Calculated properties

* Ba2Pd6ZnBi (#12): r2SCAN meta-GGA interband contribution to ε2 at 3 eV 9.1, interband contribution to ε2 at 5 eV 4.3
* GdNi3 (R-3m): r2SCAN meta-GGA interband contribution to ε2 at 3 eV 13, interband contribution to ε2 at 5 eV 7.5
* CaIr5Zn7 (#44): r2SCAN meta-GGA interband contribution to ε2 at 3 eV 10, interband contribution to ε2 at 5 eV 7.3
* Ca5LaAu6 (#65): r2SCAN meta-GGA interband contribution to ε2 at 0.5 eV 76, interband contribution to ε2 at 0.75 eV 25, interband contribution to ε2 at 1 eV 12, interband contribution to ε2 at 1.25 eV 7.4, interband contribution to ε2 at 1.5 eV 6.2, interband contribution to ε2 at 2 eV 4.7
* Mg5Au2In2 (#64): r2SCAN meta-GGA interband contribution to ε2 at 0.5 eV 128, interband contribution to ε2 at 0.75 eV 71, interband contribution to ε2 at 1 eV 57, interband contribution to ε2 at 1.25 eV 40, interband contribution to ε2 at 1.5 eV 27, interband contribution to ε2 at 2 eV 16
* SmAgPb (P63mc): r2SCAN meta-GGA interband contribution to ε2 at 0.5 eV 3.8, interband contribution to ε2 at 0.75 eV 13, interband contribution to ε2 at 1 eV 22, interband contribution to ε2 at 1.25 eV 19, interband contribution to ε2 at 1.5 eV 19, interband contribution to ε2 at 2 eV 28
* MgRu6Si5 (#71): r2SCAN meta-GGA interband contribution to ε2 at 0.5 eV 34, interband contribution to ε2 at 0.75 eV 9.1, interband contribution to ε2 at 1 eV 4.2, interband contribution to ε2 at 1.25 eV 2.6, interband contribution to ε2 at 1.5 eV 3.1, interband contribution to ε2 at 2 eV 7.1
* Ni2PdAs (#63): r2SCAN meta-GGA interband contribution to ε2 at 0.5 eV 49, interband contribution to ε2 at 0.75 eV 47, interband contribution to ε2 at 1 eV 36, interband contribution to ε2 at 1.25 eV 30, interband contribution to ε2 at 1.5 eV 25, interband contribution to ε2 at 2 eV 16
* Ca3Ir2Si4 (#12): r2SCAN meta-GGA interband contribution to ε2 at 3 eV 11, interband contribution to ε2 at 5 eV 7.3
* CaMg10Ag2 (#69): r2SCAN meta-GGA interband contribution to ε2 at 3 eV 4.7, interband contribution to ε2 at 5 eV 1.5
* Mn6RuIr (#83): r2SCAN meta-GGA interband contribution to ε2 at 3 eV 22, interband contribution to ε2 at 5 eV 9.0
* Sr4N2Br (#166): r2SCAN+rVV10 interband contribution to ε2 at 0.5 eV 0.00, interband contribution to ε2 at 0.75 eV 0.00, interband contribution to ε2 at 1 eV 0.00, interband contribution to ε2 at 1.25 eV 0.07, interband contribution to ε2 at 1.5 eV 0.49, interband contribution to ε2 at 2 eV 1.3
* MgRh2PdB (#123): r2SCAN meta-GGA interband contribution to ε2 at 3 eV 12, interband contribution to ε2 at 5 eV 5.3
* ZrZnIn (#38): r2SCAN meta-GGA interband contribution to ε2 at 3 eV 15, interband contribution to ε2 at 5 eV 11
* Ca2Zn6Al (#164): r2SCAN meta-GGA interband contribution to ε2 at 3 eV 8.7, interband contribution to ε2 at 5 eV 3.9
* CaMg2Zn2In2 (#166): r2SCAN meta-GGA interband contribution to ε2 at 0.5 eV 13, interband contribution to ε2 at 0.75 eV 16, interband contribution to ε2 at 1 eV 25, interband contribution to ε2 at 1.25 eV 44, interband contribution to ε2 at 1.5 eV 35, interband contribution to ε2 at 2 eV 26